Calculated properties

| compound | symmetry | system | method | remark | result |
|---|---|---|---|---|---|
| cubic Sc2O3 | Ia-3 | interstitial H, in its lowest form at each charge | DD-r2SCAN | not checked against measurements | transition level above valence band (+1/-1) 4.30 eV; pressure coefficient of the transition level's height above the valence band (+1/-1) 4 meV/GPa; pressure coefficient of the transition level's depth below the conduction band (+1/-1) 4 meV/GPa |
| low quartz (silicon dioxide) | - | C_Si-Ge_Si associate, charge -1, spin 1/2, about C1 symmetry, nucleus: Ge with 4 O at 1.80 to 2.00 Å, part of the defect and with the most spin | DD-PBE0 on HSE06 geometries | this charge is never the stable one | quadrupole coupling eQVzz/h of ⁷³Ge 44.9 MHz; net spin on the atom (in its Voronoi cell) 0.480 electrons |
| a-InZnO (In:Zn = 1:1) | - | O atom (bonded to 3 In and 1 Zn; 3.05 Å from the defect) at an O vacancy (charge +2; the missing O was bonded to 2 In and 1 Zn; nearest metals In at 2.0 Å, In at 2.1 Å, Zn at 2.8 Å, Zn at 3.3 Å and Zn at 3.5 Å) | HSE06 on r2SCAN geometries | such values missed their lab check; a learned potential made the glass; the sign means little, as η is near 1 | quadrupole coupling C_Q of ¹⁷O -2.32 MHz |
| the reaction C2* → 2 C* on Ru(0001) | - | - | RPBE//rev-vdW-DF2 | - | activation barrier from the adsorbed reactant 1.16 eV |